Calculated properties

| Compound | Symmetry | Case | Theory | Remark | VBM depth below vacuum [eV] |
|---|---|---|---|---|---|
| wurtzite MgTe | - | (112̄0) face, 9.2-Å-thick slab | PBE | - | 5.90 |
| S9 Sb8 Te3 | - | 2D sheet | PBE | doubtful | 5.35 |
| Al2 Se1 Te1 | - | 2D sheet | LDA | doubtful | 5.56 |
| zircon-type ScPO4 | I41/amd | (110) surface, 4.7 Å film | PBE | - | 7.83 |
| Ge2 Si1 Sn1 | Fmm2 | (010) face, d_slab = 4.9 Å, hydrogen termination | PBE+D3 | - | 5.05 |
| Al5 As3 P2 | R3m | (112̄0) face, 8.0-Å-thick slab | PBE | - | 5.50 |
| aragonite-type SrCO₃ | - | (001) face, 8.4-Å-thick slab | PBEsol+D3(BJ) | - | 4.06 |
| GaAlNP | P3m1 | (11-20) surface, 5.3 Å film | PBE | - | 5.41 |
| Ag1 O4 Re1 | I4₁/a | (001) face, 11.3-Å-thick slab | SCAN | - | 7.35 |
| Hf2N2IBr | - | sheet | PBE | doubtful | 5.38 |
| Al1 N3 Sc2 | I4/mmm | (001) face, 19.6-Å-thick slab | r2SCAN | - | 3.23 |
| Ge1 Mg1 O3 | C2/m | (100) face, 12.4-Å-thick slab | HSE06 | - | 9.21 |